First-principles data

rev-vdW-DF2 run on bare (0001)-oriented α-Al2O3 substrate, ordered monolayer of the thiol C11H24OS (R-SH → RS* + H*, R = 11-hydroxyundecyl, H* on a surface anion), surface density 3.41 molecules per nm², 2 in each cell finished: number of gauche torsions along the tails, Ng = 0 per cell, number of adsorbate–surface bonds averaged over the molecules = 1 per molecule, average distance from the adsorbate's S to the surface Al atoms it is bonded to = 2.23 Å
rev-vdW-DF2 run on bare TiN(100), ordered monolayer of the phosphonic acid C10H6F17O3P (R-PO(OH)2 → RPO3* + H2, R = 1H,1H,2H,2H-perfluorodecyl), 2.8 molecules per nm², 1 per cell finished: number of gauche torsions along the tails, Ng = 0 per cell, number of adsorbate–surface bonds averaged over the molecules = 3 per molecule, average distance from the adsorbate's O to the surface Ti atoms it is bonded to = 2.02 Å
rev-vdW-DF2 run on bare W(110), ordered monolayer of the sulfonic acid C10H5F17O3S (R-SO3H → RSO3* + ½ H2, R = 1H,1H,2H,2H-perfluorodecyl), 2.36 molecules per nm², 1 per cell finished: number of gauche torsions along the tails, Ng = 0 per cell, number of adsorbate–surface bonds averaged over the molecules = 3 per molecule, average distance from the adsorbate's O to the surface W atoms it is bonded to = 2.24 Å
rev-vdW-DF2 run on (001) face of bare monoclinic HfO2, ordered monolayer of the thiol C8H18S (R-SH → RS* + H*, R = octyl, H* on a surface anion), surface density 3.79 molecules per nm², 1 in each cell finished: number of gauche torsions along the tails, Ng = 0 per cell, number of adsorbate–surface bonds averaged over the molecules = 2 per molecule, average distance from the adsorbate's S to the surface Hf atoms it is bonded to = 2.79 Å
rev-vdW-DF2 run on clean anatase TiO2(101) surface, ordered monolayer of the phosphonic acid C4H11O3P (R-PO(OH)2 → RPO3H* + H*, R = butyl, H* on a surface anion), surface density 3.45 molecules per nm², 2 in each cell finished: number of gauche torsions along the tails, Ng = 0 per cell, number of adsorbate–surface bonds averaged over the molecules = 1.5 per molecule, average distance from the adsorbate's O to the surface Ti atoms it is bonded to = 2.01 Å
rev-vdW-DF2 run on α-quartz SiO2(0001) with 9.7 geminal silanols per nm², ordered monolayer of the aminosilane C12H29NSi (O-H* + R-SiMe2(NMe2) → O-SiMe2R* + HNMe2, R = octyl), 2.44 molecules per nm², 2 per cell finished: number of gauche torsions along the tails, Ng = 0 per cell, number of adsorbate–surface bonds averaged over the molecules = 1 per molecule, average distance from the adsorbate's Si to the surface O atoms it is bonded to = 1.70 Å
rev-vdW-DF2 run on bare Cu(111) surface, ordered monolayer of the phosphonic acid C10H6F17O3P (R-PO(OH)2 → RPO3H* + ½ H2, R = 1H,1H,2H,2H-perfluorodecyl), surface density 2.6 molecules per nm², 1 in each cell finished: number of gauche torsions along the tails, Ng = 0 per cell, number of adsorbate–surface bonds averaged over the molecules = 4 per molecule, average distance from the adsorbate's O to the surface Cu atoms it is bonded to = 2.24 Å
rev-vdW-DF2 run on bare Co(0001) surface, ordered monolayer of the sulfonic acid C4H10O3S (R-SO3H → RSO3* + ½ H2, R = butyl), surface density 3.17 molecules per nm², 1 in each cell finished: number of gauche torsions along the tails, Ng = 0 per cell, number of adsorbate–surface bonds averaged over the molecules = 3 per molecule, average distance from the adsorbate's O to the surface Co atoms it is bonded to = 2.11 Å
rev-vdW-DF2 run on bare Au(111), ordered monolayer of the alkyne C20H38 (R-C≡CH → RCC* + ½ H2, R = octadecyl), 3.92 molecules per nm², 2 per cell (remark: without the herringbone reconstruction) finished: number of gauche torsions along the tails, Ng = 0 per cell, number of adsorbate–surface bonds averaged over the molecules = 3 per molecule, average distance from the adsorbate's C to the surface Au atoms it is bonded to = 2.27 Å
rev-vdW-DF2 run on bare Ru(0001) surface, ordered monolayer of the sulfonic acid C18H38O3S (R-SO3H → RSO3* + ½ H2, R = octadecyl), surface density 3.17 molecules per nm², 1 in each cell finished: number of gauche torsions along the tails, Ng = 0 per cell, number of adsorbate–surface bonds averaged over the molecules = 3 per molecule, average distance from the adsorbate's O to the surface Ru atoms it is bonded to = 2.22 Å
rev-vdW-DF2 run on bare monoclinic WO3(001), ordered monolayer of the phosphonic acid C12H24F3O3P (R-PO(OH)2 → RPO3H* + H*, R = 12,12,12-trifluorododecyl, H* on a surface anion), 1.84 molecules per nm², 1 per cell (remark: protons moved, so the layer isn't quite the equation's product) finished: number of gauche torsions along the tails, Ng = 0 per cell, number of adsorbate–surface bonds averaged over the molecules = 1 per molecule, O–W adsorption bond length (O of the molecule, W of the surface) = 2.12 Å
rev-vdW-DF2 run on bare Mo(110) surface, ordered monolayer of the amine C10H6F17N (R-NH2 → RNH2*, R = 1H,1H,2H,2H-perfluorodecyl), surface density 3.58 molecules per nm², 1 in each cell finished: number of gauche torsions along the tails, Ng = 0 per cell, number of adsorbate–surface bonds averaged over the molecules = 1 per molecule, N–Mo adsorption bond length (N of the molecule, Mo of the surface) = 2.32 Å
rev-vdW-DF2 run on β-Si3N4(0001) with 6.0 OH and 6.0 NH per nm², ordered monolayer of the silanetriol C8H20O3Si (O-H* + R-Si(OH)3 → O-Si(OH)2R* + H2O, R = octyl), 2 molecules per nm², 1 per cell (remark: the silanes aren't cross-linked) finished: number of gauche torsions along the tails, Ng = 0 per cell, number of adsorbate–surface bonds averaged over the molecules = 1 per molecule, Si–O adsorption bond length (Si of the molecule, O of the surface) = 1.66 Å
rev-vdW-DF2 run on (-111) face of bare monoclinic ZrO2, ordered monolayer of the alcohol C18H38O (R-OH → RO* + H*, R = octadecyl, H* on a surface anion), surface density 2.25 molecules per nm², 1 in each cell finished: number of gauche torsions along the tails, Ng = 0 per cell, number of adsorbate–surface bonds averaged over the molecules = 1 per molecule, O–Zr adsorption bond length (O of the molecule, Zr of the surface) = 2.00 Å
rev-vdW-DF2 run on bare Ir(111) surface, ordered monolayer of the thiol C12H26S (R-SH → RS* + ½ H2, R = dodecyl), surface density 5.24 molecules per nm², 1 in each cell finished: number of gauche torsions along the tails, Ng = 0 per cell, number of adsorbate–surface bonds averaged over the molecules = 3 per molecule, average distance from the adsorbate's S to the surface Ir atoms it is bonded to = 2.54 Å
rev-vdW-DF2 run on bare wurtzite ZnO(10-10), ordered monolayer of the thiol C12H26S (R-SH → RS* + H*, R = dodecyl, H* on a surface anion), surface density 4.47 molecules per nm², 3 in each cell finished: number of gauche torsions along the tails, Ng = 0 per cell, number of adsorbate–surface bonds averaged over the molecules = 1.33 per molecule, average distance from the adsorbate's S to the surface Zn atoms it is bonded to = 2.33 Å